Calculated properties

compound; space group; system; functional; remark; result
Mg3CdO4; P3m1, trigonal; -; AM05; -; directional harmonic mean hole mass ⟨1/mh*⟩⁻¹ 1.102 m_e
AgSn2; Fm-3m; neutral Sn interstitial, 24-atom cell; DFT-PBE; -; largest host-atom relaxation distance 3.378 Å
Zr2S2SeTe; Pm, monoclinic; free-standing 2D crystal, 3L; r2SCAN+D3(BJ)-ATM; -; cleaving energy 0.3 J/m2
TiCuAl4; Amm2; (010) surface, 7.9 Å film; DFT-PBE; -; surface energy per unit area 1.5 J/m2
Rb2SnBr3Cl3; Fmm2, orthorhombic; -; DFT-PBE; -; E_f -1.4 eV/atom
BiSbSTe2; R3m, rhombohedral; free-standing 2D crystal, 3L; r2SCAN+D4; doubtful; E_vac − E_CBM 4.0 eV
CdZnCl4; C2/m, monoclinic; -; RPBE+D3; doubtful: it includes the strain energy of another functional's geometry; E_f -1.1 eV/atom
SnPtSe4; P2/m, monoclinic; Sn-site In, sublattice concentration 1/4; r2SCAN+rVV10; -; N(E) within ~0.4 eV of EF 0.248 states/eV per atom